HfTa2C3 in P-3m1 by DFT-PBEsol -> bulk modulus 312 GPa